Crystal, Symmetry, Case, Theory, Result
orthorhombic Ge4ScZr, "Pmmn, orthorhombic", spin-orbit: if heavy, DFT-r2SCAN, "ρ_ph(300 K) along the most conductive axis 18.09 micro-ohm cm; maximum-to-minimum directional resistivity ratio 3.45; phonon-limited resistivity at 77 K from the Ziman formula (r2SCAN, including any spin-orbit correction) 3.46 micro-ohm cm; (1/ρ)(dρ/dT) of the phonon-limited resistivity at 300 K in r2SCAN with any SOC correction 0.368 % per K; r2SCAN Drude scattering time τ of electrons at 300 K, including any SOC correction 11.6 fs; unscreened plasma frequency (r2SCAN, spin-orbit corrected where applicable) 4.11 eV"
trigonal BiIn2Te3, "P-3m1, trigonal", -, r²SCAN+rVV10, ρ_calc 7.18 g/cm^3; formation energy with respect to competing phases 44 meV atom⁻¹; cohesive energy E_c 2.88 eV atom⁻¹; density of states at the Fermi level 0.20 per eV per atom